Calculated properties

InAl3B2N6 (#156)
functional: DFT (LDA)
reciprocal of the direction-averaged inverse hole effective mass: 0.755 m_0

ferroelectric orthorhombic HfO2, [010] axis strained by +1.6%, remaining dimensions unchanged
functional: DFT-PBEsol
reciprocal of the direction-averaged inverse hole effective mass: 1.808 m_0
energy relative to the unstrained structure: 3.308 meV per atom
uniaxial stress (+ tensile, − compressive): 6.550 GPa

beta-quartz GeO2 (P6222)
functional: TPSS
remark: doubtful
reciprocal of the direction-averaged inverse hole effective mass: 3.669 m_0

BaScO2I (#63)
functional: r2SCAN+D3(BJ)
reciprocal of the direction-averaged inverse hole effective mass: 0.780 m_0

Ba4PbO5 (#139)
functional: WC
reciprocal of the direction-averaged inverse hole effective mass: 0.373 m_0

Cd3Mg4S4Se3 (#160), +2.4% (11-20) biaxial strain
functional: LAK
remark: doubtful: the differences between the cells may be largely numerical noise or rounding
reciprocal of the direction-averaged inverse hole effective mass: 0.546 m_0

ScAlO3 (#8)
functional: DFT-PBE
reciprocal of the direction-averaged inverse hole effective mass: 3.238 m_0

Sr2TiSnO6 (#123), at 4 GPa
functional: vdW-DF-C09
remark: doubtful
reciprocal of the direction-averaged inverse hole effective mass: 1.242 m_0